Computed values

With r²SCAN, we obtain for Ag2HgGeTe2S2 (space group C2) a magnetic moment of 0.00 μB per atom.
Calculations on Sr3RhN3 (space group P63/m) with r²SCAN (remark: the magnetic order is undecided) yield a magnetic moment of 0.12 μB per atom.
With vdW-DF-cx, we obtain for Nd$_2$N (space group R$\bar{3}$m) (remark: 4f moments left out) a magnetic moment of 0.23 μB per atom.
With r²SCAN, we obtain for YCuSi2 (space group Cmcm) a magnetic moment of 0.00 μB per atom.